First-principles data

Sr3Zn4Ge2 in C2/m by r2SCAN meta-GGA → 450 nm reflectance 41 %, 550 nm reflectance 46 %, 633 nm reflectance 54 %, 650 nm reflectance 56 %
orthorhombic Sr$_{4}$IrZn$_{3}$ in Pmm2, No. 25 by r2SCAN meta-GGA → 450 nm reflectance 48 %, 550 nm reflectance 53 %, 633 nm reflectance 54 %, 650 nm reflectance 55 %
monoclinic La$_{4}$SiAsTe$_{2}$ in P2/m, No. 10 by r²SCAN+rVV10 → 450 nm reflectance 33 %, 550 nm reflectance 30 %, 633 nm reflectance 27 %, 650 nm reflectance 27 %
Zr2NiAs2 in P63/mmc by r2SCAN meta-GGA → 450 nm reflectance 46 %, 550 nm reflectance 53 %, 633 nm reflectance 57 %, 650 nm reflectance 56 %
tetragonal Sr$_{2}$La$_{4}$As$_{3}$O$_{2}$ in I4/mmm, No. 139 by r²SCAN+rVV10 → 450 nm reflectance 33 %, 550 nm reflectance 25 %, 633 nm reflectance 24 %, 650 nm reflectance 24 %
tetragonal Y$_{5}$Bi$_{4}$As in I4/mmm, No. 139 by r²SCAN+rVV10 → 450 nm reflectance 40 %, 550 nm reflectance 41 %, 633 nm reflectance 40 %, 650 nm reflectance 40 %
hexagonal Zr$_{2}$PdAl$_{3}$ in P6$_{3}$/mmc, No. 194 by r2SCAN meta-GGA → 450 nm reflectance 47 %, 550 nm reflectance 53 %, 633 nm reflectance 53 %, 650 nm reflectance 53 %
orthorhombic Nb$_{6}$SnSb in Amm2, No. 38 by r2SCAN meta-GGA → 450 nm reflectance 52 %, 550 nm reflectance 54 %, 633 nm reflectance 56 %, 650 nm reflectance 57 %
ScRhPt6 in P4/mmm by r2SCAN meta-GGA → 450 nm reflectance 64 %, 550 nm reflectance 65 %, 633 nm reflectance 61 %, 650 nm reflectance 61 %
Pd8In2As in Immm by r2SCAN meta-GGA → 450 nm reflectance 52 %, 550 nm reflectance 58 %, 633 nm reflectance 62 %, 650 nm reflectance 62 %
monoclinic BaPdSi$_{4}$ in C2/m, No. 12 by r2SCAN meta-GGA → 450 nm reflectance 52 %, 550 nm reflectance 51 %, 633 nm reflectance 52 %, 650 nm reflectance 52 %
orthorhombic Sc$_{5}$Sn$_{2}$Si$_{2}$ in Cmce, No. 64 by r2SCAN meta-GGA → 450 nm reflectance 44 %, 550 nm reflectance 45 %, 633 nm reflectance 46 %, 650 nm reflectance 46 %
tetragonal HfRhCu$_{2}$ in I4/mmm, No. 139 by r2SCAN meta-GGA → 450 nm reflectance 54 %, 550 nm reflectance 50 %, 633 nm reflectance 49 %, 650 nm reflectance 48 %
hexagonal Hf$_{4}$C$_{2}$BiAs in P$\bar{6}$m2, No. 187 by r2SCAN meta-GGA → 450 nm reflectance 43 %, 550 nm reflectance 57 %, 633 nm reflectance 57 %, 650 nm reflectance 57 %
orthorhombic YAuAl$_{2}$ in Cmcm, No. 63 by r2SCAN meta-GGA → 450 nm reflectance 57 %, 550 nm reflectance 58 %, 633 nm reflectance 55 %, 650 nm reflectance 55 %
orthorhombic La$_{2}$Pt$_{5}$Zn$_{3}$ in Ibam, No. 72 by r2SCAN meta-GGA → 450 nm reflectance 52 %, 550 nm reflectance 53 %, 633 nm reflectance 54 %, 650 nm reflectance 54 %
tetragonal Ca$_{2}$Au$_{4}$AlSi$_{3}$ in P$\bar{4}$m2, No. 115 by r2SCAN meta-GGA → 450 nm reflectance 45 %, 550 nm reflectance 44 %, 633 nm reflectance 50 %, 650 nm reflectance 51 %
CaLaPtAg in Amm2 by r2SCAN meta-GGA → 450 nm reflectance 43 %, 550 nm reflectance 43 %, 633 nm reflectance 47 %, 650 nm reflectance 48 %
cubic Nb$_{6}$IrSn in Pm$\bar{3}$, No. 200 by r2SCAN meta-GGA → 450 nm reflectance 63 %, 550 nm reflectance 65 %, 633 nm reflectance 65 %, 650 nm reflectance 66 %
Sr2Eu2Bi2O in I4/mmm by r²SCAN+rVV10 → 450 nm reflectance 37 %, 550 nm reflectance 32 %, 633 nm reflectance 31 %, 650 nm reflectance 30 %
orthorhombic Sr$_{3}$In$_{3}$Sn$_{2}$ in Cmcm, No. 63 by r2SCAN meta-GGA → 450 nm reflectance 58 %, 550 nm reflectance 58 %, 633 nm reflectance 55 %, 650 nm reflectance 54 %
monoclinic IrPd$_{3}$Ge$_{4}$ in Pm, No. 6 by r2SCAN meta-GGA → 450 nm reflectance 50 %, 550 nm reflectance 51 %, 633 nm reflectance 51 %, 650 nm reflectance 51 %
tetragonal Y$_{4}$MgRh$_{2}$Cu in P4/mmm, No. 123 by r2SCAN meta-GGA → 450 nm reflectance 40 %, 550 nm reflectance 36 %, 633 nm reflectance 38 %, 650 nm reflectance 40 %
MgTa2Ir3 in P4/mmm by r2SCAN meta-GGA → 450 nm reflectance 55 %, 550 nm reflectance 51 %, 633 nm reflectance 51 %, 650 nm reflectance 52 %